Computed values

Formula	Space group	System	Theory	Remark	Result
isolated Ag atom on free-standing monolayer h-BN with a 55-77 Stone-Wales defect	-	adatom site after deposition from below	r2SCAN+rVV10	this method missed its lab check; the atom heals the defect	height relative to the layer mid-plane (negative below) -2.74 Å
gas-phase elimination of the NH2⁻ anion from RuF2(NH2)⁻ to leave RuF2	-	-	ωB97M-V//ωB97X-D3(BJ)	not checked against measurements	dissociation energy at 0 K 3.48 eV
surface reaction CH3NC(CH3)NCH2_ads → CH3NC(CH3)NCH_ads + H_ads on single-crystal Rh(111)	-	-	optB88-vdW//rev-vdW-DF2	not checked against measurements	reaction energy for separately adsorbed reactants and products 0.07 eV
bare TiN(100)	-	reaction SiMe3(OMe) → C4H11OSi* + H* (by C-H scission, with the H going to the surface's N; SiMe3(OMe) = methoxytrimethylsilane), 1.16 nm² cell	r2SCAN+rVV10	-	H–N separation at the saddle point for the bond that forms 1.25 Å; dTS(C–H) of the bond cleaved in the reaction 1.53 Å; lower bound on the imaginary frequency of the transition state 1189 cm^-1
Mo impurity at the fcc Cu Σ9 (221)[1-10] symmetric tilt GB	-	replacing Cu, 1.3 solute atoms per nm²	DFT (r2SCAN)	the functionals differ on the solute's moment	Mo impurity moment 0.85 Bohr magnetons
low quartz (silicon(IV) oxide)	-	Ag interstitial defect (Ag_{i}), net magnetization 1 μB (q = +2), 0 μB (q = +1)	DFT (r2SCAN)	one charge would lose its carrier to a band	ΔQ (+2/+1) 2.72 amu^½ Å; peak atomic displacement for the +2/+1 charge-state pair 0.18 Å
amorphous InGaZnO_x (In/Ga/Zn molar ratio 1/4/1)	-	O atom (neighbours Ga at 1.82 Å (which has 4 O), Ga at 1.94 Å (5 O), Ga at 1.95 Å (4 O); 4.22 Å from the defect) at an O vacancy holding one H (charge 0; as H on metal; the missing O was bonded to 1 In and 3 Ga; nearest metals Ga at 1.8 Å, Ga at 2.0 Å, Ga at 2.4 Å, In at 2.5 Å and Ga at 3.3 Å)	HSE06 on r2SCAN geometries	a learned potential made the glass; this form is never the stable one in HSE06	s-channel spin population in the atom's projector augmented-wave sphere 0.009 electrons; p spin population ρp inside the atom's PAW sphere 0.059 electrons
beta-trisilicon tetranitride	P63/m, no. 176	O-Mg pair (O_{N}–Mg_{Si}), charge +1, spin 1, on the N site with 3 Si at a mean 1.74 Å, about C1 symmetry, nucleus: N with 2 Si at 1.73 to 1.74 Å and 1 Mg at 2.01 Å, 3.09 Å from the atom with the most spin	DD-PBE0 on HSE06 geometries	-	¹⁴N Fermi contact hyperfine constant 10.2 MHz; axial part b of the ¹⁴N hyperfine interaction (A∥ = a_iso + 2b) 17.0 MHz; CQ(¹⁴N) 4.50 MHz; atomic spin population (Voronoi partitioning) 0.716 electrons